Calculated properties

Calculations on Mg2ZnHgSe4 in Cm, no. 8 with DFT (LDA) (remark: doubtful: it includes the strain energy of another functional's geometry) yield a ΔH_mix relative to MgHgSe2 (Cm) and MgZnSe2 (Cm) of 5.499 meV/atom.

With DFT-PBEsol, we obtain for a Pd_Pt center (site 1 of 3) in Pt5Ni3Cu8 in C2/m, no. 12 (1 in every 15 substituted) a ΔE_sub of 0.18 eV.

Calculations on Fe3AlSi2 in P4/mmm with DFT-PBEsol yield an electronic DOS in a window of about ±0.4 eV centered on the Fermi energy of 0.625 states/eV per atom.

With DFT-HSE06, we obtain for a vanadium dopant on a Te site in a sheet of Te2SeO7 (1 in every 8 substituted) an electron affinity of 5.58 eV.

With DFT-r2SCAN, we obtain for WCo(10-10) in P6_3/mmc, no. 194 (4.1 Å thick film) an electronic DOS in a window of about ±0.2 eV centered on the Fermi energy of 1.339 states/eV per atom.

Calculations on a Zn_Sn^0 center in ZnSnSi2O7 in C2/c, no. 15 (supercell size: 44 atoms, reference: pure elements) with r2SCAN+D3(BJ)-ATM (remark: doubtful: it includes the strain energy of another functional's geometry) yield a formation enthalpy of 5.11 eV.

Calculations on an Al_Si center in CdSnSiO5 in C2/c, no. 15 (1 in every 4 substituted) with BLYP yield a total spin magnetic moment of the cell of 1 Bohr magnetons and a largest single-site spin moment (m_max) of 0.201 Bohr magnetons.

With DFT-PBEsol, we obtain for the (110) surface of ScTiO in P4/nmm (4.4 Å film) a workfunction of 3.21 eV.

Calculations on a (110) slab of Zr2TaFe (around 9 Å in thickness) with BLYP yield a calculated E_g of 0.00 eV.

With DFT-r2SCAN, we obtain for CrFe2Al in F-43m, no. 216 an atomic volume of 12.6 Å³/atom.

With v2-sregTM, we obtain for PdNi5 in P-62m a total magnetic moment per atom of 0.61 μB per atom.

With SevenNet-l3i5 (machine-learned potential), we obtain for Ca6SnSiO2 in Fm-3m an atomic volume of 21.9 Å³/atom.

With DFT-PBEsol, we obtain for a V_Mg^0 center (next to 2 Au, 5 La, 4 Mg and 1 Pd) in Mg4La2PdAu in Amm2, no. 38 (supercell size: 32 atoms) an electronic DOS in a window of about ±0.4 eV centered on the Fermi energy of 0.645 states/eV per atom.

With DFT-r2SCAN, we obtain for AlPd11Sn4 in Ama2, no. 40 (pair in the far arrangement) (remark: doubtful) an energy change ΔE on forming the pair from isolated defects of 0.441 eV.

Calculations on Ce2SeF4(10-11) in R-3m, no. 166 (7.0 Å thick film) with DFT-PBEsol yield a surface energy of 0.95 J m⁻².

With HISS, we obtain for In2Ga3N3As2(010) in Cm, no. 8 (7.2 Å thick film) an electron affinity of 3.86 eV.